Computed values

bare Cu(111), ordered monolayer of the thiol C12H23F3S (R-SH → RS* + ½ H2, R = 12,12,12-trifluorododecyl), 3.64 molecules per nm², 1 per cell | optB88-vdW on rev-vdW-DF2 geometries (remark: not checked against measurements; without the metal adatoms that real thiolates bind) | energy change per molecule on reaction of the gas with the uncoated surface (negative if energy is released) -2.51 eV
bare W(110) surface, ordered monolayer of the alkyne C14H26 (R-C≡CH → RCC* + ½ H2, R = dodecyl), packing density 4.72 molecules/nm², 1 per supercell | r²SCAN+rVV10 on rev-vdW-DF2 geometries (remark: not checked against measurements) | energy change per molecule on reaction of the gas with the uncoated surface (negative if energy is released) -4.96 eV | work function Φ of the uncoated substrate 5.02 eV
clean anatase TiO2(101) surface, ordered monolayer of the thiol C11H24S (R-SH → RS* + H*, R = undecyl, H* on a surface anion), packing density 3.45 molecules/nm², 2 per supercell | BEEF-vdW on rev-vdW-DF2 geometries (remark: not checked against measurements; protons moved, so the layer isn't quite the equation's product) | energy change per molecule on reaction of the gas with the uncoated surface (negative if energy is released) -1.16 eV
bare Mo(110) surface, ordered monolayer of the carboxylic acid C13H23F3O2 (R-COOH → RCOO* + ½ H2, R = 12,12,12-trifluorododecyl), packing density 4.77 molecules/nm², 1 per supercell | rev-vdW-DF2 (remark: not checked against measurements; a carboxylate has bent over, and binds through its carbon too) | energy change per molecule on reaction of the gas with the uncoated surface (negative if energy is released) -3.26 eV | reaction energy per unit area relative to the uncoated surface and gas-phase molecules (negative = favorable) -15.5 eV/nm²
bare Pt(111) surface, ordered monolayer of the thiol C8H18S (R-SH → RS* + ½ H2, R = octyl), packing density 5 molecules/nm², 1 per supercell | r²SCAN+rVV10 on rev-vdW-DF2 geometries (remark: not checked against measurements) | energy change per molecule on reaction of the gas with the uncoated surface (negative if energy is released) -2.17 eV | work function Φ of the uncoated substrate 5.84 eV
pristine (001) facet of monoclinic-phase WO3, ordered monolayer of the phosphonic acid C11H25O4P (R-PO(OH)2 → RPO3H* + H*, R = 11-hydroxyundecyl, H* on a surface anion), packing density 1.84 molecules/nm², 1 per supercell | optB88-vdW on rev-vdW-DF2 geometries (remark: not checked against measurements; protons moved, so the layer isn't quite the equation's product) | energy change per molecule on reaction of the gas with the uncoated surface (negative if energy is released) -3.29 eV
bare Ru(0001), ordered monolayer of the alcohol C12H26O (R-OH → RO* + ½ H2, R = dodecyl), 5.29 molecules per nm², 1 per cell | optB88-vdW on rev-vdW-DF2 geometries (remark: not checked against measurements) | energy change per molecule on reaction of the gas with the uncoated surface (negative if energy is released) -2.06 eV
bare Co(0001), ordered monolayer of the amine C4H11N (R-NH2 → RNH2*, R = butyl), 4.76 molecules per nm², 1 per cell | BEEF-vdW on rev-vdW-DF2 geometries (remark: not checked against measurements) | energy change per molecule on reaction of the gas with the uncoated surface (negative if energy is released) -0.68 eV | work function Φ of the uncoated substrate 5.14 eV
α-cristobalite SiO2(101) with 4.9 single silanols per nm², ordered monolayer of the aminosilane C15H36N2Si (O-H* + R-SiMe2(NMe2) → O-SiMe2R* + HNMe2, R = 11-aminoundecyl), 2.45 molecules per nm², 2 per cell | rev-vdW-DF2 (remark: not checked against measurements) | energy change per molecule on reaction of the gas with the uncoated surface (negative if energy is released) -1.60 eV | reaction energy per unit area relative to the uncoated surface and gas-phase molecules (negative = favorable) -3.9 eV/nm²
bare Au(111) surface, ordered monolayer of the carboxylic acid C13H26O2 (R-COOH → RCOO* + ½ H2, R = dodecyl), packing density 5.49 molecules/nm², 2 per supercell | r²SCAN+rVV10 on rev-vdW-DF2 geometries (remark: not checked against measurements; without the herringbone reconstruction) | energy change per molecule on reaction of the gas with the uncoated surface (negative if energy is released) -0.87 eV | work function Φ of the uncoated substrate 5.28 eV
H-passivated Si(100)-2×1 surface with H–Si–Si–H dimers, ordered monolayer of the alkyne C6H10 (Si-H* + R-C≡CH → Si-CH=CHR*, R = butyl), packing density 3.38 molecules/nm², 2 per supercell | r²SCAN+rVV10 on rev-vdW-DF2 geometries (remark: not checked against measurements) | energy change per molecule on reaction of the gas with the uncoated surface (negative if energy is released) -2.39 eV
bare (111) surface of Cu2O, ordered monolayer of the carboxylic acid C12H24O3 (R-COOH → RCOO* + H*, R = 11-hydroxyundecyl, H* on a surface anion), packing density 3.23 molecules/nm², 1 per supercell | r²SCAN+rVV10 on rev-vdW-DF2 geometries (remark: not checked against measurements; a non-stoichiometric surface may be more stable; protons moved, so the layer isn't quite the equation's product; includes a rearrangement of the surface) | energy change per molecule on reaction of the gas with the uncoated surface (negative if energy is released) -2.52 eV
pristine (001) facet of monoclinic-phase HfO2, ordered monolayer of the phosphonic acid C6H7O3P (R-PO(OH)2 → RPO3H* + H*, R = phenyl, H* on a surface anion), packing density 3.79 molecules/nm², 2 per supercell | r²SCAN+rVV10 on rev-vdW-DF2 geometries (remark: not checked against measurements; includes a rearrangement of the surface) | energy change per molecule on reaction of the gas with the uncoated surface (negative if energy is released) -4.09 eV
pristine (-111) facet of monoclinic-phase ZrO2, ordered monolayer of the thiol C11H24S (R-SH → RS* + H*, R = undecyl, H* on a surface anion), packing density 2.25 molecules/nm², 1 per supercell | r²SCAN+rVV10 on rev-vdW-DF2 geometries (remark: not checked against measurements) | energy change per molecule on reaction of the gas with the uncoated surface (negative if energy is released) -2.51 eV
bare α-Al2O3(0001), ordered monolayer of the sulfonic acid C10H5F17O3S (R-SO3H → RSO3* + H*, R = 1H,1H,2H,2H-perfluorodecyl, H* on a surface anion), 2.56 molecules per nm², 1 per cell | rev-vdW-DF2 (remark: not checked against measurements) | energy change per molecule on reaction of the gas with the uncoated surface (negative if energy is released) -3.39 eV | reaction energy per unit area relative to the uncoated surface and gas-phase molecules (negative = favorable) -8.7 eV/nm²
bare Ir(111), ordered monolayer of the carboxylic acid C19H38O2 (R-COOH → RCOO* + ½ H2, R = octadecyl), 4.49 molecules per nm², 2 per cell | optB88-vdW on rev-vdW-DF2 geometries (remark: not checked against measurements; a thicker slab probably binds a little more strongly) | energy change per molecule on reaction of the gas with the uncoated surface (negative if energy is released) -2.99 eV
bare Rh(111) surface, ordered monolayer of the thiol C18H38S (R-SH → RS* + ½ H2, R = octadecyl), packing density 4.6 molecules/nm², 2 per supercell | BEEF-vdW on rev-vdW-DF2 geometries (remark: not checked against measurements) | energy change per molecule on reaction of the gas with the uncoated surface (negative if energy is released) -2.69 eV | work function Φ of the uncoated substrate 5.36 eV
bare (100) surface of TiN, ordered monolayer of the phosphonic acid C11H25O3P (R-PO(OH)2 → RPO3H* + ½ H2, R = undecyl), packing density 3.2 molecules/nm², 2 per supercell | optB88-vdW on rev-vdW-DF2 geometries (remark: not checked against measurements) | energy change per molecule on reaction of the gas with the uncoated surface (negative if energy is released) -4.38 eV